SevenNet-0 (machine-learned potential) gives CdMg₅Se₆ [P3m1, #156] an E_f of -1.1 eV per atom.
DFT (PBE) predicts that CdZn3Se2Te2 [Cmm2] has an E_f of -0.5 eV per atom.
r2SCAN meta-GGA predicts that HfNb2TiO8 [Cmm2] (remark: doubtful: it includes the strain energy of another functional's geometry) has an E_f of -3.1 eV per atom.
r2SCAN meta-GGA gives HfMn₃Fe₃Ge₆ [P2, #3] (remark: doubtful: it includes the strain energy of another functional's geometry) an E_f of -0.2 eV per atom.
PBE+D3(BJ) predicts that Ta₃S₅Te [Cm, #8] has an E_f of -1.0 eV per atom.
DFT (PBE) predicts that Hf2CO [R-3m] has an E_f of -1.8 eV per atom.
MACE-MPA-0 (machine-learned potential) gives Co₂Cu₃ [Immm, #71] an E_f of 0.1 eV per atom.
DFT (PBE) predicts that a 2D form of tungsten dioxydibromide [Pmma, #51] (1L) (remark: doubtful: it includes the strain energy of another functional's geometry) has an E_f of -1.6 eV per atom.
RPBE predicts that magnesium germanium nitride [P3m1, #156] (remark: doubtful: it includes the strain energy of another functional's geometry) has an E_f of -0.3 eV per atom.
r2SCAN meta-GGA gives Mo₃Ag₂ [C2/m, #12] an E_f of 0.5 eV per atom.
rev-vdW-DF2 gives a 2D form of CdPbO₂ [P4mm, #99] (1L) an E_f of -0.9 eV per atom.
DFT (PBEsol) predicts that LiCuHgI4 [P222] has an E_f of -0.7 eV per atom.
MACE-MPA-0 (machine-learned potential) predicts that Ge2NCl [Pmn21] (remark: doubtful: it includes the strain energy of another functional's geometry) has an E_f of -0.2 eV per atom.
DFT (PBEsol) predicts that ordered Sn₀.₇₅Si₀.₂₅O₂ [R3̄, #148] (remark: doubtful: it includes the strain energy of another functional's geometry) has an E_f of -1.8 eV per atom.
DFT-LDA gives wurtzite-stannite Cu₂MnSiS₄ (remark: doubtful: it includes the strain energy of another functional's geometry) an E_f of -0.6 eV per atom.
DFT (PBEsol) gives ordered Hf₀.₅Zr₀.₅Si₀.₅Ge₀.₅ [Pmn2₁, #31] an E_f of -0.9 eV per atom.
MACE-MPA-0 (machine-learned potential) gives MgNb₂O₅ [Cmcm, #63] an E_f of -2.6 eV per atom.
r²SCAN+rVV10 predicts that ordered TiSeS₀.₅Te₀.₅ [P3m1, #156] (remark: doubtful: it includes the strain energy of another functional's geometry) has an E_f of -1.1 eV per atom.
PET-OMAD-S (machine-learned potential) predicts that Na₂LiGa₃S₃Se₃ [P31m, #157] has an E_f of -0.8 eV per atom.
PET-OMAD-S (machine-learned potential) gives YNb₅VSn₆ [Cmm2, #35] an E_f of -0.4 eV per atom.
DFT (PBEsol) predicts that ordered Mg₀.₂₅Zn₀.₇₅SiO₃ [C2, #5] has an E_f of -2.5 eV per atom.
PET-OMAD-S (machine-learned potential) gives Si3Ge3N8 [Pm] an E_f of -0.7 eV per atom.
PET-OMat-S (machine-learned potential) predicts that Co₂Ir₂C [P4/mmm, #123] has an E_f of 0.4 eV per atom.
DFT (PBEsol) gives L21 ScCu₂In an E_f of -0.4 eV per atom.